monoclinic HfO2 (P21/c), Cu on Hf's site, charge 0, spin 1/2, about C1 symmetry, nucleus: O with 2 Hf at 2.06 to 2.09 Å and 1 O at 2.35 Å, with the most spin | DFT-HSE06 (remark: a lower, rearranged state exists) | smallest-magnitude principal value of the ¹⁷O hyperfine tensor: 72.1 MHz | oxygen-17 hyperfine interaction tensor eigenvalue with the middle absolute value: 74.5 MHz | ¹⁷O A-tensor eigenvalue of largest magnitude: -284 MHz | core-polarization contribution to the ¹⁷O isotropic hyperfine coupling constant: 102 MHz
hafnium zirconate (No. 7), nitrogen interstitial defect, polar orthorhombic phase, Hf and Zr in alternate (001) planes, charge -2, spin 1/2, about C1 symmetry, nucleus: O with 1 Zr at 2.05 Å and 2 Hf at 2.06 to 2.19 Å, 2.44 Å from the atom with the most spin | DFT-HSE06 (remark: this charge is never the stable one) | smallest-magnitude principal value of the ¹⁷O hyperfine tensor: -12.0 MHz | oxygen-17 hyperfine interaction tensor eigenvalue with the middle absolute value: -12.2 MHz | ¹⁷O A-tensor eigenvalue of largest magnitude: -33.3 MHz | core-polarization contribution to the ¹⁷O isotropic hyperfine coupling constant: 5.38 MHz
monoclinic zirconium oxide (No. 14), vacant oxygen site paired with a carbon-for-oxygen substitution, charge +1, spin 1/2, on the O site with 4 Zr at a mean 2.21 Å and the O site with 3 Zr at a mean 2.09 Å, about C1 symmetry, nucleus: O with 4 Zr at 2.16 to 2.27 Å, 2.62 Å from the atom with the most spin | DFT-HSE06 (remark: this charge is never the stable one) | smallest-magnitude principal value of the ¹⁷O hyperfine tensor: -13.4 MHz | oxygen-17 hyperfine interaction tensor eigenvalue with the middle absolute value: -13.6 MHz | ¹⁷O A-tensor eigenvalue of largest magnitude: -39.9 MHz | core-polarization contribution to the ¹⁷O isotropic hyperfine coupling constant: 6.88 MHz
quartz (silicon dioxide) (No. 154), vacant oxygen site paired with a magnesium-for-silicon substitution, charge +1, spin 1/2, about C1 symmetry, nucleus: O with 2 Si at 1.59 to 1.61 Å, 2.56 Å from the atom with the most spin | DFT-HSE06 (remark: HSE06, which gave the structure, may spread the hole too far) | smallest-magnitude principal value of the ¹⁷O hyperfine tensor: 0.36 MHz | oxygen-17 hyperfine interaction tensor eigenvalue with the middle absolute value: 0.72 MHz | ¹⁷O A-tensor eigenvalue of largest magnitude: -18.1 MHz | core-polarization contribution to the ¹⁷O isotropic hyperfine coupling constant: 4.83 MHz
alpha-aluminium oxide, vacant oxygen site paired with a carbon-for-aluminum substitution, charge 0, spin 1/2, about C1 symmetry, nucleus: O with 3 Al at 1.76 to 1.84 Å, 2.75 Å from the atom with the most spin | DFT-HSE06 (remark: this charge is never the stable one) | smallest-magnitude principal value of the ¹⁷O hyperfine tensor: -6.58 MHz | oxygen-17 hyperfine interaction tensor eigenvalue with the middle absolute value: -6.90 MHz | ¹⁷O A-tensor eigenvalue of largest magnitude: -16.3 MHz | core-polarization contribution to the ¹⁷O isotropic hyperfine coupling constant: 2.19 MHz
InGaZnO4 (P2/m), N on O's site next to a vacancy of Zn, Ga and Zn ordered in rows, charge -2, spin 1/2, on the O site with 2 Ga and 2 Zn at a mean 2.03 Å, about Cs symmetry, nucleus: O with 1 Zn at 2.13 Å and 3 In at 2.14 Å, 2.9 Å from the atom with the most spin | DFT-HSE06 | smallest-magnitude principal value of the ¹⁷O hyperfine tensor: -3.63 MHz | oxygen-17 hyperfine interaction tensor eigenvalue with the middle absolute value: -3.98 MHz | ¹⁷O A-tensor eigenvalue of largest magnitude: -12.4 MHz | core-polarization contribution to the ¹⁷O isotropic hyperfine coupling constant: 1.96 MHz
β-trisilicon tetranitride, oxygen-for-nitrogen substitution paired with a carbon-for-silicon substitution, charge 0, spin 1/2, on the N site with 3 Si at a mean 1.73 Å, about Cs symmetry, nucleus: O with 2 Si at 1.64 Å, part of the defect, 2.79 Å from the atom with the most spin | DFT-HSE06 | smallest-magnitude principal value of the ¹⁷O hyperfine tensor: -0.47 MHz | oxygen-17 hyperfine interaction tensor eigenvalue with the middle absolute value: 0.60 MHz | ¹⁷O A-tensor eigenvalue of largest magnitude: 0.61 MHz | core-polarization contribution to the ¹⁷O isotropic hyperfine coupling constant: 0.02 MHz
rutile (titania), iron-for-titanium substitution, charge -2, spin 2, about D2h symmetry, nucleus: O with 2 Ti at 1.86 Å and 1 Fe at 2.10 Å, 2.1 Å from the atom with the most spin, mean of 4 alike | DFT-HSE06 | smallest-magnitude principal value of the ¹⁷O hyperfine tensor: -7.32 MHz | oxygen-17 hyperfine interaction tensor eigenvalue with the middle absolute value: -8.33 MHz | ¹⁷O A-tensor eigenvalue of largest magnitude: -12.3 MHz | core-polarization contribution to the ¹⁷O isotropic hyperfine coupling constant: 0.95 MHz
zincite (zinc(II) oxide), vacant zinc site, charge -1, spin 1/2, about Cs symmetry, nucleus: O with 4 Zn at 1.96 to 1.99 Å, 3.01 Å from the atom with the most spin, mean of 2 alike | DFT-HSE06 | smallest-magnitude principal value of the ¹⁷O hyperfine tensor: 1.65 MHz | oxygen-17 hyperfine interaction tensor eigenvalue with the middle absolute value: 1.72 MHz | ¹⁷O A-tensor eigenvalue of largest magnitude: -15.1 MHz | core-polarization contribution to the ¹⁷O isotropic hyperfine coupling constant: 4.66 MHz